Crystal & Symmetry & Case & Functional & Result \\
\hline
monoclinic hafnium oxide & P21/c, monoclinic & Fe in an interstitial position, charge +2, spin 2, about Ci symmetry, nucleus: O with 4 Hf at 2.17 to 2.24 Å, 3.09 Å from the atom with the most spin, mean of 2 alike & DD-PBE0 on HSE06 geometries & ¹⁷O A_iso -0.14 MHz; electron–nuclear dipolar coupling constant T for ¹⁷O (A∥ = A_iso + 2T) -0.48 MHz; ¹⁷O quadrupolar coupling constant CQ -0.69 MHz; N↑ − N↓ in the atom's Voronoi cell 0.002 electrons \\
α-quartz silica & P3221, trigonal & B at the Si position, charge 0, spin 1/2, about C1 symmetry, nucleus: O with 1 Si at 1.66 Å, with the most spin & DD-PBE0 on HSE06 geometries & ¹⁷O A_iso -49.8 MHz; electron–nuclear dipolar coupling constant T for ¹⁷O (A∥ = A_iso + 2T) -137 MHz; ¹⁷O quadrupolar coupling constant CQ -16.1 MHz; N↑ − N↓ in the atom's Voronoi cell 0.952 electrons \\
corundum (alumina) & - & Fe at the Al position, charge -1, spin 2, about C1 symmetry, nucleus: O with 3 Al at 1.82 to 1.94 Å and 1 Fe at 1.95 Å, 1.95 Å from the atom with the most spin & HSE06 hybrid DFT & ¹⁷O A_iso -9.32 MHz; electron–nuclear dipolar coupling constant T for ¹⁷O (A∥ = A_iso + 2T) -1.71 MHz; ¹⁷O quadrupolar coupling constant CQ 2.08 MHz; η_EFG 0.74; N↑ − N↓ in the atom's Voronoi cell 0.075 electrons; net s-electron spin within the atom's projector augmented-wave sphere 0.004 electrons \\